DFT results

gaseous SnF3, name: tin trifluoride by binary-encounter-Bethe (BEB) theory on Hartree-Fock orbitals with an ωB97M-V threshold (remark: not checked against measurements) → total electron-impact ionization cross section at 100 eV 5.69 Å², total electron-impact ionization cross section at 200 eV 5.16 Å², total electron-impact ionization cross section at 500 eV 3.38 Å², total electron-impact ionization cross section at 1000 eV 2.14 Å²